First-principles data

Formula	Symmetry	Case	Theory	Remark	Result
amorphous In-Ga oxide (In:Ga = 1:1)	-	In atom (bonded to 5 O; 3.84 Å from the defect) at an O vacancy (charge +2; the missing O was bonded to 1 In and 3 Ga; nearest metals In at 2.0 Å, Ga at 2.3 Å, Ga at 2.5 Å, Ga at 2.6 Å and Ga at 2.9 Å)	r²SCAN	not checked against measurements; a learned potential made the glass; without the cell's charged background, about 0.2 eV higher per unit of positive charge; with the core hole its sign may differ	In 1s BE shift (initial state only) vs. mean In BE of the defect-free film 0.19 eV; initial-state contribution to the In 1s binding energy shift, referenced to the same atom with no defect present -0.05 eV
the aqueous oxidation of the Ge-Si bond of Ge(GeH3)2(OH)-SiH3 (a cluster model of SiGe) by H2O2	-	3 further explicit waters, etchant at 1 mol/L, multistep oxidation	ωB97M-V/SMD//B3LYP-D4	this method missed its lab check; ωB97M-V's barriers for Ge and SiGe are far above those from measured etch rates	gas-phase electronic contribution to ΔG‡ at 25 °C -34.3 kJ/mol; implicit-solvent correction to the activation free energy at 25 °C 71.6 kJ/mol; ΔZPE‡ at 25 °C 3.2 kJ/mol; ΔH_therm contribution to ΔG‡(25 °C) -0.7 kJ/mol; −TΔ‡S (25 °C) 55.7 kJ/mol
third transition state (TS3) in the mechanism by which HF breaks the B–O bond of B(OH)2-OB(OH)2 (a cluster representing B2O3) in water	-	3 further explicit waters, etchant at 1 mol/L, associative path; at this point: B-O breaks	ωB97M-V/SMD//B3LYP-D4	-	B-O Wiberg bond order (bond to the leaving group) 0.27; IAO charge on the central B atom 1.01 e; IAO partial charge of the leaving oxygen atom -0.69 e
clean amorphous InGaZnO4 surface	-	Cl atom (bonded to Ga, and to Zn of the surface) of intact adsorbed GaCl3, 0.86 nm⁻² coverage	r²SCAN ΔSCF on r²SCAN+rVV10 geometries	its lab check passed, but had no case like this; one small patch, and a learned potential made the glass; partly dissociated, with a bond stretched by over 18%	E_B(Cl 2p3/2) (adsorbate-free surface E_vac = 0, calibrated to one experimental line) 204.38 eV
zirconium incorporated at one Al lattice site 2.3 Å beneath the Al-terminated (001) surface of CuAl2 (θ)	-	-	r²SCAN+rVV10 on rescaled rev-vdW-DF2 geometries	the same calculation in rev-vdW-DF2 missed its lab check on pure metals	substitution energy E_sub (Zr on the Al site, elemental solid reference states) -0.34 eV; segregation energy relative to the equivalent site 4.7 Å below the surface (negative if this site is favored) 0.28 eV
F in place of one Si atom 5.4 Å below the Si-terminated C49-TiSi2(021) surface	-	axes a < c < b	BEEF-vdW on rescaled rev-vdW-DF2 geometries	the same calculation in rev-vdW-DF2 missed its lab check on pure metals; the real surface would probably be partly covered by its own adatoms	E_sub (F from HF(g) − ½H2(g), Si to Si(s)) 1.80 eV
elementary step cyclo[C(CHCH)CCHCHCHCH]* + O* -> cyclo[C(CCH)CCHCHCHCH]* + OH* on the Ru(10-15) surface	-	-	optB88-vdW//rev-vdW-DF2	the same calculation in rev-vdW-DF2 missed its lab check	activation energy relative to the separately adsorbed reactants 1.42 eV
MoF6/wurtzite ZnO(10-10) adsorption system, fluorinated surface with 11.9 fluorine atoms/nm²	-	undissociated, 0.75 molecules/nm²	RPBE-D3//r²SCAN+rVV10	not checked against measurements; partly dissociated, with a bond stretched by over 18%; the surface is metastable, as it has a lower form; at best metastable, as a reacted form is lower in r2SCAN+rVV10; a bond of the surface opens	energy of adsorption, negative when adsorption is favorable -0.02 eV
clean c-TaN(100) with a distorted structure	-	surface Ta atom (bonded to 5 N, and to F of the adsorbate; 0.5 Å below the adsorbate-free surface's top heavy atom; one of 2 alike) beside reacted NF3 (split into N (on Ta) and 3 × F (on Ta)), 0.65 nm⁻² coverage	PBEsol ΔSCF on r²SCAN+rVV10 geometries	its lab check passed, but had no case like this; the thin slab distorts; the surface is metastable, as it has a lower form; the slab is probably too thin, so it may be 0.4 eV off; other products may be lower	Ta 4f7/2 binding energy shift relative to the substrate peak 0.17 eV
clean platinum (111) surface	-	reaction Ru(PhEt)(Et-chd) → C16H21Ru* + H* (by C-H scission; Ru(PhEt)(Et-chd) = (1-ethyl-1,4-cyclohexadiene)(ethylbenzene)ruthenium), in-plane cell area 1.07 nm², pressure of the gas 10 Pa	transition-state theory on r²SCAN+rVV10	this method missed its lab check on sticking probabilities; assumes that the H is carried off; crowded by its periodic images; its electronic state is in doubt; the adsorbed molecule has a nearly broken bond; with estimated vibrations	log10(net TOF / s⁻¹) at 150 °C, without competing reactions 3.3; log10(net TOF / s⁻¹) at 250 °C, without competing reactions 4.1; log10(net TOF / s⁻¹) at 350 °C, without competing reactions 4.1; log10(net TOF / s⁻¹) at 450 °C, without competing reactions 4.0
reaction of the F⁻ anion with GeH(SiH3)F–SiH3 (model compound for SiGe) that cleaves the Ge–Si linkage in water	-	with 3 extra explicit water molecules and 1 M etchant, via an associative route	ωB97M-V/SMD//B3LYP-D4	this method missed its lab check; no saddle was found, so a constrained structure stands in for it	Gibbs energy of the second transition state relative to the separated reactants (Ge-O forms and Ge-Si breaks, 25 °C) 140.8 kJ/mol
wurtzite-type Ga0.75Sc0.25N with yttrium substituted on 4.17% of the cation sites	-	stress-free, Ga34Sc12Y2N48 SQS supercell, one configuration	r²SCAN+rVV10	-	average Born dynamical charge of N transverse to the c axis -2.81 e; mean Z*_33 of N (3 ∥ c) -2.94 e
amorphous ternary oxide containing indium and gallium in a mole ratio of 2 to 1	-	Ga atom (bonded to 4 O; to 5 O without the defect; 3.57 Å from the defect) at interstitial H (charge +1; as a hydroxyl; nearest metals In at 2.6 Å, In at 2.6 Å, In at 2.9 Å, In at 3.2 Å and Ga at 3.4 Å)	r²SCAN	not checked against measurements; a learned potential made the glass; without the cell's charged background, about 0.2 eV higher per unit of positive charge; with the core hole its sign may differ	Ga 1s BE shift (initial state only) vs. mean Ga BE of the defect-free film 0.49 eV; initial-state contribution to the Ga 1s binding energy shift, referenced to the same atom with no defect present 0.06 eV
a-In–Ga–Zn–O with cation ratio In:Ga:Zn = 2:2:1	-	O atom (bonded to 2 In and 1 Ga at 1.79 to 2.27 Å), undefected host, quenched structure no. 4	r²SCAN	such values missed their lab check; a learned potential made the glass; the sign means little, as η is near 1	C_Q(¹⁷O) -4.42 MHz; η (EFG) 1
hydroxyl-covered (0001) face of alpha-Al2O3 bearing 15.3 bridged OH groups per square nanometre	-	Al atom (bonded to 3 C, and to O of the surface) of intact adsorbed AlMe3, 0.73 nm⁻² coverage	r²SCAN on r²SCAN+rVV10 geometries	-	Bader effective charge of aluminum in the ground state 2.33 e; Q_Bader of Al (final state, incl. core-hole charge) 2.42 e; Bader electron gain ΔN of the adsorbate in response to core ionization (overestimates the transferred charge) 0.16
β-Si3N4(0001) with NH2 at 6.0 × 10¹⁴ cm⁻² and NH at 6.0 × 10¹⁴ cm⁻²	-	reaction N-SiH(NMe2)2* + NH2 → N-Si(NMe2)2* + NH3 (hydrogen abstraction by a radical; following N-H* + SiH(NMe2)3 → N-SiH(NMe2)2* + HNMe2; the grafted Si is bonded to one NH of the surface), computational cell spanning 1.50 nm^2	HSE06-D3(BJ)//r²SCAN+rVV10	-	theoretical thin-slab band gap including surface states before the reaction 4.17 eV; highest occupied orbital energy E_HOMO of the unreacted slab (vacuum level at zero) -5.00 eV; slab LUMO energy relative to vacuum before the reaction step -0.83 eV; theoretical band gap of the thin slab after the reaction step (surface states included, any gas-phase product removed) 2.71 eV; slab HOMO energy vs. vacuum after reaction (any gas-phase product removed) -4.30 eV; slab LUMO energy relative to vacuum after the reaction step (any gaseous product removed) -1.59 eV
rutile (TiO2)	-	Mn_i defect	DD-RSH-CAM	a lower state may be missing; this method missed its lab check on levels	photoluminescence linewidth at room temperature for recombination of a conduction-band electron with the defect in charge state +4 0.81 eV
C2 Lu1 Ni1	#38	-	TASK	not checked against measurements; the lattice has imaginary phonons at 295 K in one or more functionals	product of bulk resistivity and electron mean free path for current along a, with constant mean free path 9.94 ×10⁻¹⁶ Ω m²; ρλ along the b axis at constant λ 34.3 ×10⁻¹⁶ Ω m²; resistivity–mean free path product for transport along c, constant-λ approximation 66.9 ×10⁻¹⁶ Ω m²; orientation-averaged ρ₀λ figure of merit in the constant-mean-free-path approximation 20.7 ×10⁻¹⁶ Ω m²
the gas-phase dissociative ionization e⁻ + InMe3(NH3) → InMe3 + NH3⁺ + 2 e⁻	-	-	ωB97M-V//ωB97X-D3(BJ)	not checked against measurements	reaction threshold energy from thermochemistry at 0 K 10.75 eV
YAl3N4	Cm	manganese substituting for yttrium, alloy with ordered site occupancies	HSE06	this method missed its lab check on levels	ZPL energy for hole capture by the -1 charge state 2.10 eV; structural relaxation energy after a defect of charge -1 captures a hole 0.78 eV; average vibrational quantum for hole capture by a center of charge -1 75 meV; lower limit of the Huang-Rhys parameter for hole capture at q = -1 10.4; classical barrier for nonradiative hole capture in charge state -1 0.56 eV; vertical emission energy for radiative hole capture by the -1 state 1.32 eV
amorphous HfO2 with 6.7 OH per nm²	-	reaction O-H* + SiMe2(nBu)(NMe2) → O-SiMe2(nBu)* + HNMe2 (SiMe2(nBu)(NMe2) = butyl(dimethylamino)dimethylsilane), 1.19 nm² cell, gas at 10 Pa	transition-state theory on ωB97M-V//r²SCAN+rVV10	r2SCAN+rVV10 missed its lab check on sticking probabilities; one patch of a glass that a learned potential made	decadic logarithm of the reverse reaction rate constant, k in s⁻¹, at 250 °C -6.3; log10 of the reaction probability at 250 °C -6.7
bixbyite In2O3	#206	N_O-Si_In pair, charge +1, spin 1/2, on the In site with 6 O at a mean 2.19 Å, about C1 symmetry, nucleus: In with 1 N at 2.12 Å and 4 O at 2.17 to 2.22 Å, 2.12 Å from the atom with the most spin	PBEsol on HSE06 geometries	this charge is never the stable one; the isotropic part lacks core polarization	isotropic part of the ¹¹⁵In hyperfine interaction -263 MHz; anisotropic ¹¹⁵In hyperfine interaction constant b (A∥ = a + 2b) -2.35 MHz
SiF3N(CH3)2 adsorbed on Si-terminated MnP-type RhSi(011) (axes b < a < c)	-	-	rev-vdW-DF2	-	adsorption-induced change in zero-point energy 0.04 eV; Bader net charge Q_ads -0.05 e; ΔΦ (after minus before adsorption) at one adsorbate per 1.58 nm² -0.63 eV; highest unscaled harmonic adsorbate frequency ω_max 3033 1/cm
an isolated pair of neutral O and Ar atoms	-	lowest electronic state found, head-on collision, by centre-of-mass energy	scalar-relativistic MP2	not checked against measurements	minimum approach distance at an energy of 1 eV 2.032 Å; minimum approach distance at an energy of 3 eV 1.406 Å; minimum approach distance at an energy of 10 eV 1.152 Å; minimum approach distance at an energy of 30 eV 0.956 Å; minimum approach distance at an energy of 100 eV 0.748 Å; minimum approach distance at an energy of 300 eV 0.554 Å
rearranged form of amorphous SiO2 with OH	-	recoil ejection of OH from the surface, single trajectory, recoil energy 7.304 eV, whole OH group kicked along the outward surface normal, 1 O–Si bond to the surface, group's O atom 0.31 Å below the topmost atom, 1.45 nm² cell, 0 K	r²SCAN molecular dynamics	a learned potential made the glass	net spin moment inside the atomic spheres of the OH at 6.19 fs 0.00 μ_B; net spin moment inside the atomic spheres of the OH at 13.68 fs 0.00 μ_B; net spin moment inside the atomic spheres of the OH at 22.63 fs 0.43 μ_B; net spin moment inside the atomic spheres of the OH at 36.13 fs 0.64 μ_B; net spin moment inside the atomic spheres of the OH at 54.13 fs 0.69 μ_B
H3PO4-assisted hydrolysis of the Si–O bond in the SiO2 cluster model Si(OH)2F-OSi(OH)3 in aqueous solution	-	with 3 extra explicit water molecules and 1 M etchant, via an associative route	LC-ωPBE-D3(BJ)/SMD//B3LYP-D4	this method missed its lab check; in ωB97M-V/SMD it lies below a neighboring minimum, so is no barrier from that side	relative Gibbs energy of TS2 (2 H transfers, 25 °C, separated reactants = 0) 44.0 kJ/mol; ΔG‡ for Si-O bond cleavage via TS3 measured from the separated reactants at 25 °C 50.9 kJ/mol
bare Cu(111) substrate	-	ordered monolayer of the carboxylic acid C11H5F17O2 (R-COOH → RCOO* + ½ H2, R = 1H,1H,2H,2H-perfluorodecyl), areal density 3.04 nm⁻², 1-molecule supercell	rev-vdW-DF2	this kind of calculation missed its lab check	monolayer thickness (top atom of the uncoated surface to top atom of the molecules, excluding H) 13.9 Å
sigma-5 (310)[001] symmetric tilt grain boundary in fcc Rh with B impurity	-	solute coverage of one atom per 0.91 nm²	r²SCAN	only its sign was checked against measurements	Δ(2γ_int) per solute atom in the Rice-Wang model, solute at its most stable site on either fracture surface (negative = embrittling) -0.03 eV; change in ideal work of separation per area, solute in its most stable free-surface site on either side -0.01 J m-2
monoclinic (P21/c) HfO2 with Ca on 3.12% of the cation sites and compensating vacancies on 1.56% of the O sites	-	clamped to the polar phase's (001) plane at -3% biaxial strain, in its own lowest orientation, one quasi-random Hf31CaO63 cell	HSE06 on r²SCAN+rVV10 geometries	not checked against measurements	film energy relative to the polar orthorhombic phase (Pca2_1) film -47.7 meV per formula unit
perovskite SrSnO3	-	(001) film at +2% biaxial strain, space group Pnma	GGA-PBEsol	not checked against measurements	E(strained) − E(stress-free) 42.2 meV per formula unit; in-plane stress (σ_xx + σ_yy)/2 (tensile positive) 5.2 GPa
Cl atom transfer from adsorbed SiBr3Cl to the Si-terminated (112) surface of tetragonal WSi2, leaving SiBr3*	-	-	harmonic transition-state theory on optB88-vdW//rev-vdW-DF2	the same calculation in rev-vdW-DF2 missed its lab check on barriers	log10 of the rate constant of the forward reaction in s⁻¹ at 200 °C 7.2; log10 of the rate constant of the forward reaction in s⁻¹ at 300 °C 8.3; log10 of the rate constant of the forward reaction in s⁻¹ at 400 °C 9.1; log10 of the reverse reaction rate per site in s⁻¹ at unit coverages and 300 °C -6.1; log10 of the reaction probability per gas-surface collision at 300 °C -3.5
gas-phase reaction Zr(NH2)3(NMe2) → Zr(NH2)3 + NMe2	-	-	ωB97M(2)//PBE0-D3(BJ)	not checked against measurements	bond dissociation enthalpy, ΔH_298 366.6 kJ/mol